Simulation summary

ZnTe (F4̄3m, No. 216), Mo substituting for Zn (Mo_Zn) by r²SCAN+rVV10 (remark: the spin is unsure; this charge state isn't settled) → local moment on the Mo atom (charge +2, in its PAW sphere) 1.82 μB, local moment on the Mo atom (charge +1, in its PAW sphere) 2.46 μB, local moment on the Mo atom (charge -1, in its PAW sphere) 0.89 μB